Simulation summary

| formula | space group | case | method | shortest N-Ti distance [Å] | distance of N from the nearest ideal C site (a vacated one) [Å] |
|---|---|---|---|---|---|
| TiC | Fm-3m | interstitial nitrogen atom, most stable site, N takes a site of C and pushes that atom out, N next to 6 Ti, host C displaced off the lattice sites | r²SCAN | 1.97 | 0.10 |